Simulation summary

Calculations on Sr₂Bi₃Sb₃ (strontium bismuth antimonide) [P4mm] with r2SCAN+rVV10 yield a crystallographic density Dx of 8.03 g/cm3, an energy relative to competing phases of 121 meV/atom, a cohesion energy of 2.97 eV/atom and a DOS at EF of 0.43 per eV per atom.
Calculations on CsHgBi intermetallic [P4/nmm] with r2SCAN+rVV10 yield a crystallographic density Dx of 7.72 g/cm3, a cohesion energy of 1.71 eV/atom and a DOS at EF of 0.355 per eV per atom.
With DFT-r2SCAN, we obtain for KY(CO3)2 [C2/c] a crystallographic density Dx of 3.08 g/cm3 and a cohesion energy of 5.97 eV/atom.
With DFT-r2SCAN, we obtain for ScTiB4 [P6/mmm] a crystallographic density Dx of 4.08 g/cm3, an energy relative to competing phases of 0 meV/atom, a cohesion energy of 6.57 eV/atom and a DOS at EF of 0.25 per eV per atom.
In experiments on TlReO4 (phase not stated), the density is 6.89 g/cm³. Calculations on thallium(I) perrhenate (TlReO₄) [P2₁3] (no spin) with DFT-r2SCAN yield a crystallographic density Dx of 6.62 g/cm3 and a cohesion energy of 5.14 eV/atom.
Experiment gives WO3 (P21/c) a density of 7.16 g/cm³ and a cohesive energy of 2439.8 kJ/mol, or 6.3217 eV per atom (enthalpy of atomisation at 298.15 K). Calculations on alpha-tungstic oxide [P4/nmm] with r2SCAN+rVV10 yield a crystallographic density Dx of 6.96 g/cm3, an energy relative to competing phases of 18 meV/atom and a cohesion energy of 6.55 eV/atom.
Calculations on SrSn₄Te₅ (strontium tin telluride) [I4/m] with r2SCAN+rVV10 yield a crystallographic density Dx of 6.04 g/cm3, an energy relative to competing phases of 28 meV/atom and a cohesion energy of 3.44 eV/atom.
With r2SCAN+D4, we obtain for yttrium oxybromide (YOBr) [P4/nmm] a crystallographic density Dx of 4.99 g/cm3 and an energy relative to competing phases of -98 meV/atom.
Calculations on K2NbVO6 [Cm] with DFT-r2SCAN yield a crystallographic density Dx of 3.91 g/cm3 and a cohesion energy of 5.61 eV/atom.
Calculations on Sr₄NiHg intermetallic [F4̄3m] with DFT-r2SCAN yield a crystallographic density Dx of 4.85 g/cm3, an energy relative to competing phases of 142 meV/atom, a cohesion energy of 2.13 eV/atom and a DOS at EF of 0.76 per eV per atom.
With DFT-r2SCAN, we obtain for Al1 H1 O2 Sr1 [Ima2] a crystallographic density Dx of 4.44 g/cm3 and a cohesion energy of 5.16 eV/atom.
When Lu2O2S (P-3m1) is measured, the density is 8.9 g/cm³. Calculations on lutetium oxysulfide (Lu₂O₂S) [P3̄m1] with DFT-r2SCAN yield a crystallographic density Dx of 8.87 g/cm3 and an energy relative to competing phases of -96 meV/atom.
With DFT-r2SCAN, we obtain for Sc3AlN [Pm-3m] a crystallographic density Dx of 3.42 g/cm3, an energy relative to competing phases of -80 meV/atom, a cohesion energy of 5.29 eV/atom and a DOS at EF of 0.48 per eV per atom.
Calculations on Sr₂Pt intermetallic [Fm3̄m] with DFT-r2SCAN yield a crystallographic density Dx of 6.19 g/cm3, a cohesion energy of 3.80 eV/atom and a DOS at EF of 0.102 per eV per atom.
With DFT-r2SCAN, we obtain for Ac₂PtHg₄In₄ intermetallic [P4/mmm] a crystallographic density Dx of 10.71 g/cm3, a cohesion energy of 2.72 eV/atom and a DOS at EF of 0.42 per eV per atom.
Calculations on LuRu₂Si₂ (lutetium ruthenium silicide) [I4/mmm] with DFT-r2SCAN yield a crystallographic density Dx of 8.91 g/cm3, an energy relative to competing phases of -129 meV/atom and a DOS at EF of 0.45 per eV per atom.